Task: estimate the r²SCAN+rVV10 + transition-state theory with a kT/h prefactor result for a Ge dangling bond back-bonded to three O atoms near the GeO2/Ge(001) interface (3.7 Å into the amorphous GeO2 from interface 2, total charge 0, reaction: Ge-H + HCl → Ge-Cl + H2) (remark: one path at one site in one model; an end point may not be fully relaxed; the reactants have a lower arrangement; not checked against measurements).
Answer: log10 of the zero-point-corrected forward rate per second (at 125 °C) -15.6 and log10 of the zero-point-corrected forward rate per second (at 400 °C) -3.7

Task: estimate the HISS + transition-state theory with a kT/h prefactor result for a Si dangling bond (backed by two Si and one Ge, a centre of the Pb family) near the interface of SiO2 on Si0.75Ge0.25(001) strained to Si (0.9 Å into the Si0.75Ge0.25 from interface 1, total charge 0, reaction: Si-H + NH3 → Si-NH2 + H2) (remark: one path at one site in one model; not checked against measurements).
Answer: log10 of the zero-point-corrected forward rate per second (at 125 °C) -5.4, log10 of the zero-point-corrected forward rate per second (at 400 °C) 2.3, log10 of the zero-point-corrected reverse rate per second (at 125 °C) -5.7 and log10 of the zero-point-corrected reverse rate per second (at 400 °C) 2.1

Task: estimate the RPBE + transition-state theory with a kT/h prefactor result for near-interface oxygen vacancy in a-Al2O3/a-SiO2 (0.9 Å into the amorphous SiO2 from interface 1, total charge 0, reaction: Si-Si + HF → Si-F + H-Si) (remark: one path at one site in one model; not checked against measurements).
Answer: log10 of the zero-point-corrected forward rate per second (at 125 °C) -10.4, log10 of the zero-point-corrected forward rate per second (at 400 °C) -0.7, log10 of the zero-point-corrected reverse rate per second (at 125 °C) -7.1 and log10 of the zero-point-corrected reverse rate per second (at 400 °C) 1.3

Q: What does r²SCAN + transition-state theory with a kT/h prefactor give for an unsaturated bond on a Si atom bonded to three other Si atoms, close to the interface of HfO2 on Si(001) (0.7 Å into the Si from interface 2, the lower (001) face of Si against HfO2, total charge 0, reaction: Si-H + H2O → Si-OH + H2) (remark: one path at one site in one model; an end point may not be fully relaxed; more than one step, with one saddle converged; not checked against measurements)?
A: The log10 of the zero-point-corrected forward rate per second (at 125 °C) is 3.6 and the log10 of the zero-point-corrected forward rate per second (at 400 °C) is 7.6.

Task: estimate the HISS + transition-state theory with a kT/h prefactor result for a C dangling bond (backed by three C) near the interface of SiO2 on diamond(111) (0.7 Å into the diamond from interface 1, total charge 0, reaction: C• + H2 → C-H + H) (remark: one path at one site in one model; not checked against measurements).
Answer: log10 of the zero-point-corrected forward rate per second (at 125 °C) 5.8, log10 of the zero-point-corrected forward rate per second (at 400 °C) 8.9, log10 of the zero-point-corrected reverse rate per second (at 125 °C) 5.3 and log10 of the zero-point-corrected reverse rate per second (at 400 °C) 8.6

Q: What does r²SCAN+rVV10 + transition-state theory with a kT/h prefactor give for near-interface trivalent silicon (two Si back bonds, one O back bond), Al2O3/SiO2 bilayer on Si(001) (0.5 Å into the Si from interface 1, the upper (001) face of Si against SiO2, total charge 0, reaction: Si• + H2 → Si-H + H) (remark: one path at one site in one model; the released atom ends up bonded, not free; the same calculation in HSE06 missed its lab check)?
A: The log10 of the zero-point-corrected forward rate per second (at 125 °C) is 4.3, the log10 of the zero-point-corrected forward rate per second (at 400 °C) is 8.1, the log10 of the zero-point-corrected reverse rate per second (at 125 °C) is 5.4 and the log10 of the zero-point-corrected reverse rate per second (at 400 °C) is 8.7.

Task: estimate the r²SCAN + transition-state theory with a kT/h prefactor result for a Si dangling bond (backed by three Si, a centre of the Pb family) near the interface of SiO2 on Si(001), model 2 (1.1 Å into the Si from interface 1, total charge -1, reaction: Si-H → H in one of that atom's back bonds) (remark: one path at one site in one model; a carrier stays in the bands, so the reacting atoms have another charge; the same calculation in HSE06 missed its lab check).
Answer: log10 of the zero-point-corrected forward rate per second (at 125 °C) -7.2, log10 of the zero-point-corrected forward rate per second (at 400 °C) 1.2, log10 of the zero-point-corrected reverse rate per second (at 125 °C) 10.6 and log10 of the zero-point-corrected reverse rate per second (at 400 °C) 11.8

Q: What does r²SCAN + transition-state theory with a kT/h prefactor give for near-interface oxygen vacancy in a-La2O3/a-SiO2 (5.9 Å into the amorphous SiO2 from interface 1, total charge +1, reaction: Si-H-Si → Si-Si + H on a nearby anion) (remark: one path at one site in one model; not checked against measurements)?
A: The log10 of the zero-point-corrected forward rate per second (at 125 °C) is -16.4 and the log10 of the zero-point-corrected forward rate per second (at 400 °C) is -4.2.

Task: estimate the r²SCAN+rVV10 + transition-state theory with a kT/h prefactor result for a Si dangling bond (backed by two Si and one O) near the interface of HfSiO4 on Si(001) (0.6 Å into the Si from interface 2, the lower (001) face of Si against HfSiO4, total charge 0, reaction: Si-F + H2O → Si-OH + HF) (remark: one path at one site in one model; not checked against measurements).
Answer: log10 of the zero-point-corrected forward rate per second (at 125 °C) -10.5, log10 of the zero-point-corrected forward rate per second (at 400 °C) -0.7, log10 of the zero-point-corrected reverse rate per second (at 125 °C) 0.7 and log10 of the zero-point-corrected reverse rate per second (at 400 °C) 5.9

Q: What does HSE06 + transition-state theory with a kT/h prefactor give for a regular Si-O bond near the interface of HfO2/SiO2 on Si0.75Ge0.25(001) strained to Si (1.7 Å into the amorphous SiO2 from interface 1, the upper (001) face of Si0.75Ge0.25 against SiO2, total charge 0, reaction: among the atoms of Si-O + H2O, a step that breaks Hf-O and O-H and forms O-H and Si-O) (remark: one path at one site in one model; a more direct path may be much lower; an end point may not be fully relaxed; not checked against measurements)?
A: The log10 of the zero-point-corrected forward rate per second (at 125 °C) is -24.1, the log10 of the zero-point-corrected forward rate per second (at 400 °C) is -8.8, the log10 of the zero-point-corrected reverse rate per second (at 125 °C) is 6.1 and the log10 of the zero-point-corrected reverse rate per second (at 400 °C) is 9.1.

Task: estimate the HISS + transition-state theory with a kT/h prefactor result for Ge_2Si≡Ge• near SiO2 on relaxed Si0.25Ge0.75(001) (0.5 Å into the Si0.25Ge0.75 from interface 2, total charge 0, reaction: Ge-H → H in one of that atom's back bonds) (remark: one path at one site in one model; the same calculation in HSE06 missed its lab check).
Answer: log10 of the zero-point-corrected forward rate per second (at 125 °C) -7.0 and log10 of the zero-point-corrected forward rate per second (at 400 °C) 1.4

Q: What does r²SCAN + transition-state theory with a kT/h prefactor give for the O_2Ge≡Si• center near the SiO2/Ge(001) interface (1.1 Å into the amorphous SiO2 from interface 2, total charge 0, reaction: Si• + HCl → Si-Cl + H) (remark: one path at one site in one model; not checked against measurements)?
A: The log10 of the zero-point-corrected forward rate per second (at 125 °C) is 9.0 and the log10 of the zero-point-corrected forward rate per second (at 400 °C) is 10.8.

Q: What does RPBE + transition-state theory with a kT/h prefactor give for a Si dangling bond (backed by two Si and one Ge, a centre of the Pb family) near the interface of SiO2 on Si0.5Ge0.5(001) strained to the silicon lattice (0.9 Å into the Si0.5Ge0.5 from interface 1, total charge 0, reaction: Si• + HCl → Si-Cl + H) (remark: one path at one site in one model; a route with other bond changes is lower; the released atom ends up bonded, not free; not checked against measurements)?
A: The log10 of the zero-point-corrected forward rate per second (at 125 °C) is 6.7 and the log10 of the zero-point-corrected forward rate per second (at 400 °C) is 9.5.

Task: estimate the r²SCAN+rVV10 + transition-state theory with a kT/h prefactor result for a near-interface Si dangling bond backed by three C, SiO2 on 4H-SiC(1-100) (0.2 Å into the 4H-SiC from interface 1, total charge 0, reaction: Si• + HF → Si-F + H) (remark: one path at one site in one model; the released atom ends up bonded, not free; a higher saddle may be missing; not checked against measurements).
Answer: log10 of the zero-point-corrected forward rate per second (at 125 °C) 2.3 and log10 of the zero-point-corrected forward rate per second (at 400 °C) 6.9

Q: What does HISS + transition-state theory with a kT/h prefactor give for a missing O atom near the interface of noncrystalline Al2O3 with the β-Ga2O3(-201) surface (3.1 Å into the β-Ga2O3 from interface 2, total charge +1, reaction: H in the O vacancy → the vacancy + H on a nearby anion) (remark: one path at one site in one model; not checked against measurements)?
A: The log10 of the zero-point-corrected forward rate per second (at 125 °C) is -19.0, the log10 of the zero-point-corrected forward rate per second (at 400 °C) is -5.7, the log10 of the zero-point-corrected reverse rate per second (at 125 °C) is -0.4 and the log10 of the zero-point-corrected reverse rate per second (at 400 °C) is 5.3.

Q: What does r²SCAN + transition-state theory with a kT/h prefactor give for near-interfacial oxygen vacancy in the Al2SiO5/GaN(0001) system (3.0 Å into the amorphous Al2SiO5 from interface 1, the Ga face, (0001), of GaN against Al2SiO5, total charge +1, reaction: H in the O vacancy → the vacancy + H on a nearby anion) (remark: one path at one site in one model; not checked against measurements)?
A: The log10 of the zero-point-corrected forward rate per second (at 125 °C) is -11.4 and the log10 of the zero-point-corrected forward rate per second (at 400 °C) is -1.3.